DFT results

clean InP(110), Cl atom (bonded to In of the surface) of reacted HCl (split into Cl (on In) and H (on P)), θ = 0.68 nm⁻² by HSE06 ΔSCF on r²SCAN+rVV10 geometries (remark: its lab check passed, but had no case like this; other products may be lower) → core-level Cl 2p3/2 binding energy (from the vacuum level of the adsorbate-free surface, calibrated to one measured line) 202.32 eV
amorphous InGaZnO₄, O vacancy (charge +1; the missing O was bonded to 3 In and 1 Zn; nearest metals Zn at 1.8 Å, In at 2.0 Å, In at 2.3 Å, In at 2.5 Å and Ga at 3.6 Å) by DFT-r2SCAN (remark: not checked against measurements; a learned potential made the glass; this form is never the stable one in HSE06) → standard deviation of the whole ESR pattern from In, Ga and H hyperfine splittings 113.5 mT, standard deviation of the whole ESR pattern from In, Ga and H hyperfine splittings (without the nucleus that adds most) 33.0 mT, participation ratio of the spin (as a share of a cell of about 170 atoms) 0.071
atomic H adsorbed on Si-terminated C54-TiSi2(111) precovered with 10.3 Cl per nm², 1.36 nm² of surface per periodic cell by optB88-vdW//rev-vdW-DF2 (remark: the same calculation in rev-vdW-DF2 missed its lab check on clean surfaces; the surface itself rearranges; the layer rearranges into a lower form than its reference; an adsorbed state may be short-lived; the layer has a lower arrangement that the search missed; may include a further rebuilding of the surface) → formation energy (against H2(g)) -0.24 eV, change in adsorption energy from the clean surface (positive if weaker) 0.00 eV
GaN(0001) with H background coverage around the reaction site, reaction GaCl(g) + NH2* → NH(GaHCl)* (insertion in a surface bond) at a surface Ga atom, 0.75 ML H coverage, H on an adjacent Ga, 1.05 nm² surface cell by rev-vdW-DF2//r²SCAN+rVV10 (remark: not checked against measurements; the surface rearranged as it relaxed) → adsorption energy before reaction (negative if bound) -1.68 eV, reaction energy (from the separated reactants to the product) -0.45 eV